According to PBEsol on r2SCAN geometries, a Co substitutional on Mo (CoMo) in Mo1 Si2 in I4/mmm (remark: not checked against measurements; may not be converged with the cell's size) has a solution energy of Co relative to bulk Co and bulk Mo of 1.83 eV.

At the r2SCAN+rVV10 level, the ligand transfer F* + HBr → Br* + HF, which hands Br to a top Sc atom (originally bonded to 5 F) on ScF3(100) at its fivefold site (1.62 nm² cell) (remark: this method missed its lab check on barriers; a higher saddle may lie on the way; a lower path may exist; the saddle covers only a later part of the step; the saddle covers only part of the step; the saddle may be that of another motion) shows a backward barrier from the adsorbed product state of 0.13 eV.

At the DFT-PBEsol level, P42/nmc HfO₂ with 3.12% of the anion sites occupied by N and 3.12% by H (unstrained Hf₃₂O₆₀N₂H₂ supercell) (remark: not checked against measurements) shows a computed energy gap (counting any defect levels) of 3.86 eV.

At the DFT (r2SCAN) level, O diffusion along the (10-12)[1-210] symmetric tilt grain boundary in hcp Ti (remark: this method missed its lab check; the host has moments that may be an artifact; not relaxed in its magnetic state) shows a Q ∥ [1-210] (incl. any defect formation) of 1.49 eV, a Q ∥ [10-1-1] (incl. any defect formation) of 1.81 eV, a minimum activation energy over directions, referenced to bulk diffusion of -0.77 eV and an effective boundary activation energy with segregation, Qgb + E_seg, minus the bulk activation energy (lowest-Q direction) of -0.86 eV.

According to harmonic transition-state theory on r2SCAN+rVV10//rev-vdW-DF2, the bimolecular surface reaction of Al(CH₃)₃ and PtF₆ adsorbates to Al(CH₃)₃F and PtF₅ adsorbates on the (111) face of platinum (remark: the same calculation in rev-vdW-DF2 missed its lab check on barriers; a bond is so stretched that an adsorbate may be little more than its pieces; only an estimate, as no saddle converged) has a log10 of the forward rate constant in s⁻¹ at 200 °C, per site at unit coverages of 12.7, a log10 of the forward rate constant in s⁻¹ at 300 °C, per site at unit coverages of 12.6, a log10 of the forward rate constant in s⁻¹ at 400 °C, per site at unit coverages of 12.6 and a log₁₀(k_−1/s⁻¹), reverse step, per site with θ = 1 for each reacting adsorbate, T = 300 °C of -6.2.

At the harmonic transition-state theory on RPBE//rev-vdW-DF2 level, Ta(CH₃O)₄(NH₂)* dissociation into Ta(CH₃O)₃(NH₂)* + CH₃O* on the nitrogen-terminated (10-11) surface of ε-TaN shows a log₁₀(k_−1/s⁻¹), reverse step, per site with θ = 1 for each reacting adsorbate, T = 300 °C of -0.5.

According to DFT (r2SCAN), oxygen interstitial (O_i) in a-In-Ga-Zn-O with In:Ga:Zn = 5:1:3 (site whose q = 0 relaxed structure is a peroxide, cation distances 2.03 Å (Zn), 2.18 Å (In) and 2.65 Å (In) for one O, 2.10 and 2.16 Å (both In) for the other, n-type limit with EF at the CBM, ½O₂ reservoir) (remark: a learned potential made the glass; not checked against measurements, and a related check on crystals missed; a single hole may be bound too weakly; one site in one model) has an E_form, charge state -1 of 0.36 eV.

According to hybrid DFT (HSE06), a Ge dangling bond (backed by two Ge and one Si) with P in place of the Ge near the interface of SiO2 on relaxed Si0.25Ge0.75(001) (at a depth of 0.5 Å in the Si₀.₂₅Ge₀.₇₅ from interface 2) (remark: one site in one model; shallow levels aren't counted) has a stable charge from the valence band maximum to the conduction band minimum of Si₀.₂₅Ge₀.₇₅ of 0.00 e.

According to HSE06 ΔSCF, an O atom (bonded to 2 Si at 1.60 to 1.61 Å with an angle of 150°; 2.4 Å from the defect's centre; 6.4 Å into the amorphous SiO2 from the other interface) at an O vacancy (charge 0; 5.9 Å into the amorphous SiO2 from the interface) in a stack of amorphous SiO₂ with an amorphous Al₂O₃ overlayer (remark: atoms' shifts narrowly missed their lab check; one small model of the interface; includes this model's interface dipole) has an EB − ⟨EB⟩ for O 1s (average taken inside the amorphous Al₂O₃ without the defect) of 0.39 eV.

According to scalar-relativistic r2SCAN, a pair of neutral Lu and Ta atoms in vacuum (lowest state found, impact parameter b = 0, vs. Ecm) (remark: not checked against measurements) has a turning-point distance for a collision energy of 300 eV of 0.967 Å, a turning-point distance for a collision energy of 1000 eV of 0.747 Å and a turning-point distance for a collision energy of 3000 eV of 0.571 Å.

At the r2SCAN ΔSCF on r2SCAN+rVV10 geometries level, a surface Hf atom (bonded to 6 O, and to Cl of the adsorbate; 1.3 Å below the adsorbate-free surface's top heavy atom; one of 4 alike) beside the adsorbed product of the step ZrCl4 → ZrCl3* + Cl* on bare monoclinic HfO2(-111) (coverage 0.76 per nm²) (remark: its lab check passed, but had no case like this; its calibration, in a metal, may not carry over; the product may have lower forms; less sure for a transition metal in a compound) shows a Hf 4f7/2 binding energy (referenced to the vacuum level of the adsorbate-free surface, calibrated to one measured line) of 21.74 eV.

According to DD-PBE0 on HSE06 geometries, a Ta substitutional on Al (TaAl) in α-Al₂O₃ in R-3c (charge +1, spin 1/2, about C1 symmetry, nucleus: Al with 6 O at 1.82 to 2.01 Å, 2.87 Å from the atom with the most spin) has an e²qQ/h of ²⁷Al of -2.68 MHz and a Voronoi spin population of the atom of 0.005 electrons.

According to optB88-vdW//rev-vdW-DF2, the reaction Al(N(CH3)2)Cl2* → Al(N(CH3)2)Cl* + Cl* on Al/Cu-terminated θ-CuAl2(101) (remark: the same calculation in rev-vdW-DF2 missed its lab check) has a forward barrier Ea,fwd, referenced to the adsorbed reactant of 0.45 eV and a saddle-point energy with respect to the gaseous reactant of -1.75 eV.

At the LAK ΔSCF on r2SCAN geometries level, amorphous In-Ga-Zn-O (In:Ga:Zn = 2:3:1) (sample 4, generated by quenching, no defect introduced) (remark: such values missed their lab check; a learned potential made the glass) shows an offset of the average oxygen 1s minus indium 3d binding-energy difference from the crystalline In₂O₃ value of 0.11 eV, a shift of the average ΔBE (O 1s − Ga 2p) from its value in crystalline β-Ga₂O₃ of -0.18 eV and an offset of the average oxygen 1s minus zinc 2p binding-energy difference from the crystalline ZnO value of -0.12 eV.

According to hybrid DFT (HSE06), a Mn substitutional on Ga (MnGa) in zinc-blende GaP in F-43m (charge 0, spin 2, about C3v symmetry, nucleus: Mn with 4 P at 2.40 to 2.42 Å, part of the defect and with the most spin) (remark: transition-metal guests' couplings missed their lab check; the orbital term is left out, and may be large) has a ⁵⁵Mn isotropic hyperfine coupling constant of -74.4 MHz and a ⁵⁵Mn anisotropic hyperfine coupling b (A∥ = a + 2b) of -8.21 MHz.

According to HISS, Ga-site Sn near the a-HfO₂/a-InGa₃Zn₂O₈ interface (1.2 Å from interface 1 on the amorphous InGa₃Zn₂O₈ side) (remark: one site in one model; a metastable level in HSE06; the glass itself may hold the carrier; includes a wider rearrangement of the stack; the same calculation in HSE06 missed its lab check) has an E(0/-1) − EV, with EV of amorphous InGa₃Zn₂O₈ of 3.56 eV.

According to HISS, a Cu substitutional on Zn (CuZn) in zinc-blende ZnS (net magnetization 1 μB (q = 0), 0 μB (q = -1)) (remark: this method missed its lab check) has an E(0/-) - E_VBM of 1.22 eV and an E_CBM - E(0/-) of 2.70 eV. In the lab, ZnS (zinc blende, F-43m) shows a defect level above the valence band of 1.2 eV (for Cu, acceptor).

According to rev-vdW-DF2, the surface reaction Co(CO)₂(NO)_ads → Co(CO)₂_ads + NO_ads over Co(0001) (remark: this method puts whole depositions too far uphill; a ligand is bound by another atom than usual) has a ΔE of reaction with adsorbates at infinite separation of -0.17 eV.

At the r2SCAN+rVV10 level, the reaction B-C + CH3OH → B-OCH3 + H-C of one molecule with one B-C bond in a-SiBCN containing 8 at.% H (Si₂₈B₂₄N₅₄C₈H₁₀ cell) (at one 1.55 Å bond picked as typical, with the attacked B bonded to 2 N and 1 C, and the leaving C to 2 B and 2 Si at angles of 99°, 111° and 118° to the bond, at the transition state) (remark: the glass is a bond-switching model) shows an imaginary wavenumber ν̃‡ with the spectator glass atoms fixed of 1157 cm-1, a B···C separation of the attacked centre and the leaving atom of 1.83 Å, a B–O_mol distance at the attacked B of 1.55 Å, a distance between the O of the molecule and the transferred H of 1.34 Å and a distance between the leaving C and the transferred H of 1.33 Å.

According to r2SCAN ΔSCF on r2SCAN+rVV10 geometries, a C atom (in a molecule with no bond to the surface; bonded to 2 H, C and Al; one of 3 alike) of intact adsorbed AlEt3 on H/Ru(0001) (1 ML, fcc hollow) (θ = 0.99 nm⁻²) (remark: its lab check passed, but had no case like this) has an EB(C 1s) (EF = 0, calibrated to one experimental line) of 282.78 eV.

At the RPBE level, a Zr monomer on Cu(100) (remark: the same calculation in r2SCAN+rVV10 missed its lab check on metal adatoms) shows an energy of adsorption from the free atom (negative for stable adsorption) of -3.815 eV.

At the LAK with a full core hole on r2SCAN geometries level, an O atom (of a hydroxyl; neighbours Zn at 1.97 Å (which has 4 O), Zn at 2.04 Å (4 O), Zn at 2.12 Å (5 O); H at 0.987 Å; 0.99 Å from the defect) at interstitial H (charge +1; as a hydroxyl; nearest metals Zn at 2.4 Å, Zn at 2.4 Å, Zn at 2.5 Å, Zn at 2.5 Å and Zn at 2.7 Å) in amorphous Ga-Zn oxide (Ga:Zn = 1:5) (remark: such values missed their lab check; a learned potential made the glass) shows a change in oxygen K-edge X-ray absorption onset energy from that of the same atom without the defect of 1.87 eV and an O K-edge absorption centroid shift relative to the same atom without the defect of 0.68 eV.

According to r2SCAN+rVV10, As substitutional at the W site of freestanding single-layer 2H-WSe₂ (remark: a lower bound, as the guest's own compounds aren't counted; not checked against measurements) has a defect formation energy in the neutral charge state, W-rich limit, elemental solid As reference of 4.44 eV and a defect formation energy in the neutral charge state, Se-rich limit, elemental solid As reference of 2.81 eV.

At the transition-state theory on rev-vdW-DF2//r2SCAN+rVV10 level, the reaction Y-O-H* + AlMe3 → Y-O-AlMe2* + CH4 (next cycle's ligand exchange; following O-H* + YCp3 → O-Y(C5H5)2* + CpH and then O-Y(C5H5)2* + H2O → O-Y(C5H5)(OH)* + CpH and then O-Y(C5H5)(OH)* + H2O → O-Y(OH)2* + CpH; the grafted Y is bonded to three O and one OH of the surface) on α-cristobalite SiO2(101) with 4.9 single silanols per nm² (1.63 nm² cell) (remark: r2SCAN+rVV10 missed its lab check on barriers; a surface group had already gained or lost an atom, unlike in the equation; the starting fragment isn't quite the equation's) shows a lg(k/s⁻¹) for passage over the barrier from the adsorbed state at 100 °C of -0.5, a lg(k/s⁻¹) for passage over the barrier from the adsorbed state at 200 °C of 2.4, a lg(k/s⁻¹) for passage over the barrier from the adsorbed state at 300 °C of 4.2 and a lg(k/s⁻¹) for passage over the barrier from the adsorbed state at 400 °C of 5.5.

According to RPBE//rev-vdW-DF2, HI* dissociation into H* and I* on N(CH₃)₂-covered Mo(110) (N(CH₃)₂ coverage 4.5 nm⁻²) (cell cross-section 1.12 nm^2) (remark: the layer rearranges into a higher form than its reference, and a lower one may exist; the saddle is mainly another motion than the bond's breaking; the reactant is unbound in this method, so this means little) has a forward barrier Ea,fwd, referenced to the adsorbed reactant of 0.29 eV.

According to DFT (r2SCAN), Cl on S's site next to N on S's site in 2H-MoS2 in P63/mmc (2H polytype, at the measured lattice, charge 0, C3v symmetry, local vibrational mode: the 3rd highest of 3, mostly of atoms other than the defect's N, in a phonon gap) (remark: its lab check passed, but had no case like this) has a harmonic vibrational frequency of 258 cm-1 and a harmonic frequency ω with nitrogen-15 substituted for the defect's nitrogen-14 atom of 258 cm-1.

At the DFT (r2SCAN) level, a free-standing 0.84 nm thick (110) film of Si2 Zr1 in Cmcm (14 atomic layers, symmetric Si termination, as-cut d12 = 0.37 Å to the subsurface Si layer) (remark: this method missed its lab check on elements' work functions) shows a work function of 5.09 eV.

At the r2SCAN + transition-state theory with a kT/h prefactor level, dangling bond on a germanium atom with two Ge and one O nearest neighbors, in the vicinity of the Al₂O₃/Ge(001) interface (0.3 Å into the Ge from interface 2, the lower (001) face of Ge against Al2O3, total charge 0, reaction: Ge-H + HF → Ge-F + H2) (remark: one path at one site in one model; the products have a lower arrangement; not checked against measurements) shows a common logarithm of the zero-point-corrected back-reaction rate in s⁻¹ at 125 °C of 5.6 and a common logarithm of the zero-point-corrected back-reaction rate in s⁻¹ at 400 °C of 8.8.

At the PBEsol on r2SCAN geometries level, Zn migration by the interstitial mechanism in Mo2C in Pbcn (axes a < c < b) (remark: not checked against measurements) shows a migration energy along [001] of 1.54 eV, a migration energy for three-dimensional diffusion of 2.56 eV and a solution energy at the highest saddle point, relative to bulk Zn of 5.91 eV.

According to rev-vdW-DF2, an ordered monolayer of the phosphonic acid C8H19O3P (R-PO(OH)2 → RPO3* + H2, R = octyl) on bare Ag(111) (3.47 molecules per nm², 1 per cell) (remark: this kind of calculation missed its lab check; such changes were mostly too negative) has a change in work function after coating (Δφ) of 0.16 eV.

According to r2SCAN+rVV10, the reaction O-H* + SiH3(NiPr2) → O-SiH3* + HNiPr2 (first ligand exchange) on hydroxylated monoclinic ZrO₂(-111) with 2.3 terminal OH, 2.3 bridging OH and 2.3 H₂O per nm² (periodic surface cell, 1.33 nm²) (remark: other bonds change too) has a R(H-N) in the transition-state geometry, new bond of 1.29 Å, a R(Si-O) in the transition-state geometry, new bond of 2.84 Å, a TS bond length of the O–H bond that is cleaved of 1.21 Å, a TS bond length of the Si–N bond that is cleaved of 1.84 Å and a lower bound on ν_imag at the transition state of 801 cm-1.

At the HSE06 on r2SCAN+rVV10 geometries level, monoclinic (P21/c) Hf0.5Zr0.5O2 with Y on 12.5% of the cation sites and F on 6.25% of the anion sites (stress-free, one quasi-random Hf14Zr14Y4O60F4 cell) (remark: not checked against measurements) shows a total energy difference with respect to the polar Pca2_1 polymorph of -58.2 meV per formula unit.